Computed values

Formula	Case	Theory	Remark	Result
inward diffusion of F at the Si-terminated TaSi2(10-12) surface	1.0 F atoms/nm², from its most stable site on the surface to that up to 2.15 Å deep	rev-vdW-DF2 + harmonic transition-state theory	not checked against measurements	log10 of the rate coefficient in 1/s at 200 °C -23.0; log10 of the rate coefficient in 1/s at 300 °C -16.9; log10 of the rate coefficient in 1/s at 400 °C -12.6
gas-phase dissociative ionization e⁻ + SiI(NMe2)2 → Si(NMe2)2 + I⁺ + 2 e⁻	-	B2GP-PLYP-D3(BJ)//ωB97X-D3(BJ)	not checked against measurements	0 K thermochemical limit for the reaction 11.82 eV